First-principles data

Task: estimate the LAK + Boltzmann transport with a constant mean free path result for Pd₂LaGe₂ (space group No. 139) (r2SCAN lattice parameters and atomic positions) (remark: the same calculation in r2SCAN missed its lab check).
Answer: apparent carrier density from the size of the mean Hall coefficient at 295 K 7.65 ×10²² cm⁻³ and Hall mobility at 295 K per nm of mean free path 0.662 cm²/(V s)

Task: estimate the DFT-PBEsol result for (Sc, H) co-doped anatase TiO₂ (2 Sc_Ti + 2 H_i in 8 f.u.) (most favorable arrangement found, no external stress) (remark: the same calculation in r2SCAN+rVV10 missed its lab check; these methods wrongly put other TiO2 phases below rutile).
Answer: energy relative to the rutile phase -4.6 meV per formula unit

Q: What does transition-state theory on r2SCAN+rVV10 give for acetic acid adsorbed on amorphous MoO3 with 4.1 OH per nm² (a model of molybdenum's native oxide) (1.46 nm² cell) (remark: not checked against measurements; one patch of a glass that a learned potential made)?
A: The Arrhenius activation energy of molecular desorption (250 °C) is 1.07 eV, the log10 of the prefactor of molecular desorption in s⁻¹ (250 °C) is 17.5, the log10 of the rate constant of molecular desorption in s⁻¹ (150 °C) is 4.8, the log10 of the rate constant of molecular desorption in s⁻¹ (250 °C) is 7.3, the log10 of the rate constant of molecular desorption in s⁻¹ (350 °C) is 8.9 and the log10 of the rate constant of molecular desorption in s⁻¹ (450 °C) is 10.1.

Task: estimate the PBE0-D3(BJ) result for the gas-phase reaction ReO3Me → ReO2Me + O.
Answer: Re-O distance to the leaving ligand in the reactant 1.690 Å, total Wiberg-Mayer bond order to the leaving ligand 1.61, relaxed force constant of the bond that breaks 923 N/m, Bader charge on the leaving ligand in the reactant -0.83 e and electronic dissociation energy to unrelaxed fragments 687 kJ/mol

Q: What does HSE06 on r2SCAN geometries give for an O atom (bonded to 1 In and 2 Ga; 2.43 Å from the defect) at interstitial H (charge -1; as H on metal; nearest metals In at 1.8 Å, In at 2.0 Å, In at 3.0 Å, Ga at 3.0 Å and Zn at 3.2 Å) in amorphous 2:1:2 indium-gallium-zinc oxide (remark: such values missed their lab check; a learned potential made the glass; usually not the lowest form at this charge)?
A: The quadrupole coupling C_Q of ¹⁷O is -3.41 MHz.

Task: estimate the r2SCAN on r2SCAN+rVV10 geometries result for a free-standing (010) slab of monoclinic (P21/c) ZrO₂ with 6 cation layers (after adsorption of 1 HF per 27 Å² on each of the two surfaces) (remark: not checked against measurements; sensitive to the arrangement of H).
Answer: magnitude of the difference between its faces' vacuum levels 0.00 eV

Task: estimate the LC-ωPBE-D3(BJ)/SMD//B3LYP-D4 result for the aqueous cleavage of the Ge-O bond of Ge(OH)2F-OGe(OH)3 (a cluster model of GeO2) by HF with H3O⁺ (3 further explicit waters, etchant at 1 mol/L, its parts already together, associative path) (remark: this method missed its lab check).
Answer: Gibbs energy barrier at 25 °C (largest rise from the reactants or any minimum reached first) 30.6 kJ/mol and log10 of the Eyring rate per bond in s⁻¹ (25 °C, 1 mol/L of preassociated etchant) 7.4

Q: What does DFT (LDA) give for wurtzite GaN with B on 8.33% of the cation sites ((0001) film at 0% biaxial strain, one quasi-random Ga44B4N48 cell, single domain) (remark: not checked against measurements)?
A: The piezoelectric constant e33 is 0.69 C/m², the piezoelectric constant e31 is -0.43 C/m², the piezoelectric constant e15 is -0.29 C/m² and the piezoelectric constant e31,f of a clamped film is -0.60 C/m².